compound & space group & system & functional & photon energy of the first bright exciton (counted from HSE06's gap) [eV] \\
\hline
scheelite-type BaMoO4 & I41/a & gap: HSE06 & the Bethe-Salpeter equation (on r2SCAN's bands, from HSE06's gap) & 3.77 \\